Mo (Im-3m), Pd on Mo's site at the 1/2⟨111⟩ 71° mixed dislocation, Burgers vector 1/2⟨111⟩, line along ⟨111⟩, glide plane (110), one defect per 8.1 Å of line
functional: RPBE on PBEsol geometries
remark: the same calculation in r2SCAN missed its lab check in other metals
dislocation binding energy E_b (E_b > 0 means attraction): 0.85 eV

InP (F-43m, no. 216), Cu_In substitutional defect in the In core of a 60° full dislocation, Burgers vector 1/2⟨110⟩, line along ⟨110⟩, glide plane (111), core structure: glide set, with a 5/7 ring and a single period, one defect per 16.7 Å of line
functional: HSE06 on r2SCAN geometries
remark: the same calculation in r2SCAN missed its lab check in Si
defect–dislocation interaction energy, attraction counted as positive, Fermi energy 0.24 eV above the valence band edge: 2.01 eV
defect–dislocation interaction energy, attraction counted as positive, Fermi energy 1.2 eV above the valence band edge: 0.90 eV

Si (Fd-3m, no. 227), Si-site Te impurity at the 90-degree Shockley partial dislocation, Burgers vector 1/6⟨112⟩, line along ⟨110⟩, glide plane (111), core structure: glide set, with the single-period reconstruction, one defect per 15.4 Å of line
functional: HSE06 on r2SCAN geometries
remark: the same calculation in r2SCAN missed its lab check; the clean core has a lower form, which was corrected for
defect–dislocation interaction energy, attraction counted as positive, Fermi energy 0.1 eV above the valence band edge: 0.41 eV
defect–dislocation interaction energy, attraction counted as positive, Fermi energy 0.98 eV above the valence band edge: 1.58 eV

Ge (Fd-3m), Cu on Ge's site at the perfect screw dislocation, Burgers vector 1/2⟨110⟩, line along ⟨110⟩, core structure: glide set, reconstructed with a double period, one defect per 16.1 Å of line
functional: dielectric-dependent r2SCAN hybrid on r2SCAN geometries
remark: the same calculation in r2SCAN missed its lab check in Si; an electronic state is unsure
E_b to the dislocation, attraction positive, E_F − E_VBM = 48% of E_g, q = -1 at the core and -2 in the bulk: 1.12 eV

ZnO (P6_3mc, no. 186), Sn substituting for Zn at an undissociated basal screw dislocation, Burgers vector 1/3⟨11-20⟩, line along ⟨11-20⟩, core structure: shuffle set, in the middle of a six-membered ring, one defect per 12.9 Å of line
functional: HSE06 on r2SCAN geometries
remark: the same calculation in r2SCAN missed its lab check in Si; the core shifts or is rebuilt, so it depends on the defects' spacing
defect–dislocation interaction energy, attraction counted as positive, Fermi energy 0.03 eV above the valence band edge: 0.45 eV
defect–dislocation interaction energy, attraction counted as positive, Fermi energy 2.46 eV above the valence band edge: 0.58 eV

SiC (F-43m, no. 216), interstitial hydrogen at the 90° Shockley partial with an silicon core, Burgers vector 1/6⟨112⟩, line along ⟨110⟩, glide plane (111), core structure: glide set, with the double-period reconstruction, one defect per 12.3 Å of line
functional: r²SCAN
remark: this method missed its lab check in Si
defect–dislocation interaction energy, attraction counted as positive, Fermi energy 0.52 eV above the valence band edge: 1.47 eV
defect–dislocation interaction energy, attraction counted as positive, Fermi energy 1.72 eV above the valence band edge: 0.74 eV

Ag (Fm-3m), Zr on Ag's site at the 1/2⟨110⟩ edge dislocation, Burgers vector 1/2⟨110⟩, line along ⟨112⟩, glide plane (111), one defect per 9.9 Å of line
functional: RPBE on PBEsol geometries
remark: the same calculation in r2SCAN missed its lab check
dislocation binding energy E_b (E_b > 0 means attraction): 0.03 eV

Ir (Fm-3m, no. 225), substitutional Rh (Ir site) at the 1/2⟨110⟩ dislocation of edge character, b = 1/2⟨110⟩, line direction ⟨112⟩, slip plane (111), defect spacing of 9.4 Å along the line
functional: r2SCAN on PBEsol geometries
remark: this method missed its lab check in other metals
dislocation binding energy E_b (E_b > 0 means attraction): 0.11 eV

Pt (Fm-3m), Co on Pt's site at the 1/2⟨110⟩ 60° dislocation, Burgers vector 1/2⟨110⟩, line along ⟨110⟩, glide plane (111), one defect per 8.3 Å of line
functional: r2SCAN on PBEsol geometries
remark: this method missed its lab check in other metals; relaxed with another moment than this method's
dislocation binding energy E_b (E_b > 0 means attraction): 0.02 eV

Al (Fm-3m, no. 225), sulfur replacing aluminum at the 60-degree (1/2)⟨110⟩ dislocation, b = 1/2⟨110⟩, line direction ⟨110⟩, slip plane (111), defect spacing of 8.5 Å along the line
functional: RPBE on PBEsol geometries
remark: the same calculation in r2SCAN missed its lab check
dislocation binding energy E_b (E_b > 0 means attraction): 0.71 eV

GaP (F-43m, no. 216), As-on-Ga substitution at the P-core perfect 60° dislocation, Burgers vector 1/2⟨110⟩, line along ⟨110⟩, glide plane (111), core structure: glide set, with a 5/7 ring and a single period, one defect per 15.4 Å of line
functional: HSE06 on r2SCAN geometries
remark: the same calculation in r2SCAN missed its lab check in Si
binding energy to the dislocation (positive = attractive) for a mid-gap Fermi level, charge state 0 at the core and +1 in the bulk: 1.22 eV
binding energy to the dislocation in charge state +2 (positive = attractive): 1.37 eV
binding energy to the dislocation in charge state 0 (positive = attractive): 1.29 eV

AlN (P6_3mc, no. 186), substitutional As on the N site at a mixed-type threading dislocation with b = a + c, b = 1/3⟨11-23⟩, line direction [0001], slip plane (1-100), lowest-energy core found, one defect every 10.0 Å along the line
functional: HSE06 on r2SCAN geometries
remark: the same calculation in r2SCAN missed its lab check in Si; the core shifts or is rebuilt, so it depends on the defects' spacing; may not be converged with the cell's size
defect–dislocation interaction energy, attraction counted as positive, Fermi energy 1.35 eV above the valence band edge: 6.05 eV
defect–dislocation interaction energy, attraction counted as positive, Fermi energy 4.15 eV above the valence band edge: 5.32 eV

BAs (F-43m, no. 216), interstitial beryllium at the 90° Shockley partial with an boron core, Burgers vector 1/6⟨112⟩, line along ⟨110⟩, glide plane (111), core structure: glide set, with the double-period reconstruction, one defect per 13.5 Å of line
functional: r²SCAN
remark: this method missed its lab check in Si; the clean dislocation would itself be charged; includes the potential of a charged line, which depends on the cell
binding energy to the dislocation in charge state +2 (positive = attractive): 1.71 eV

W (Im-3m, no. 229), Fe replacing W at a ⟨100⟩ dislocation of edge character, ⟨100⟩(011) slip system, dislocation line along ⟨011⟩, one defect every 8.9 Å along the dislocation
functional: GGA-PBEsol
remark: the same calculation in r2SCAN missed its lab check
dislocation binding energy E_b (E_b > 0 means attraction): 2.12 eV

Ta (Im-3m), P on Ta's site at the ⟨100⟩ edge dislocation, Burgers vector ⟨100⟩, line along ⟨011⟩, glide plane (011), one defect per 9.3 Å of line
functional: r2SCAN on PBEsol geometries
remark: this method missed its lab check
dislocation binding energy E_b (E_b > 0 means attraction): 3.07 eV

AlAs (F-43m, no. 216), interstitial hydrogen at the 30° Shockley partial with an aluminum core, Burgers vector 1/6⟨112⟩, line along ⟨110⟩, glide plane (111), core structure: glide set, with its core atoms paired along the line, one defect per 16.1 Å of line
functional: HSE06 on r2SCAN geometries
remark: the same calculation in r2SCAN missed its lab check in Si; includes the potential of a charged line, which depends on the cell
defect–dislocation interaction energy, attraction counted as positive, Fermi energy 0.86 eV above the valence band edge: 2.17 eV
defect–dislocation interaction energy, attraction counted as positive, Fermi energy 1.83 eV above the valence band edge: 0.59 eV

GaAs (F-43m, no. 216), Ni_Ga at the As-core Lomer edge dislocation, Burgers vector 1/2⟨110⟩, line along ⟨110⟩, glide plane (001), core structure: 5/7 ring, one defect per 16.0 Å of line
functional: HSE06 on r2SCAN geometries
remark: the same calculation in r2SCAN missed its lab check in Si; may be much too strong, as the cell's other dislocations add to the shear; includes the potential of a charged line, which depends on the cell; the crystal between the cell's cores is strongly sheared
defect–dislocation interaction energy, attraction counted as positive, Fermi energy 0.28 eV above the valence band edge: 0.80 eV
defect–dislocation interaction energy, attraction counted as positive, Fermi energy 0.69 eV above the valence band edge: 0.83 eV

GaN (P63mc), Sc on Ga's site at the threading edge (a-type) dislocation, Burgers vector 1/3⟨11-20⟩, line along [0001], glide plane (1-100), core structure: 5/7 ring, one defect per 10.4 Å of line
functional: HSE06 on r2SCAN geometries
remark: the same calculation in r2SCAN missed its lab check in Si
binding energy to the dislocation in charge state 0 (positive = attractive): 0.99 eV